First-principles data

- F-terminated Si(100)-(2×1) (one F per dimer atom), N atom (in C2H6N; bonded to 2 C, and to Si of the surface) of reacted HfCp(NMe2)3 (split into C9H17FHfN2 (with F from the slab, with no bond to the surface) and C2H6N (on Si)), areal coverage of 0.85 per square nanometer: r2SCAN ΔSCF on r2SCAN+rVV10 geometries (remark: not checked against measurements; other products may be lower) core-level N 1s binding-energy shift (relative to N bonded to 2 C and Hf in gaseous HfCp(NMe2)3, a mean over 3 such atoms) 1.11 eV, initial-state part of the N 1s shift (relative to N bonded to 2 C and Hf in gaseous HfCp(NMe2)3, a mean over 3 such atoms) 2.44 eV, final-state (screening) part of the N 1s shift (relative to N bonded to 2 C and Hf in gaseous HfCp(NMe2)3, a mean over 3 such atoms) -1.33 eV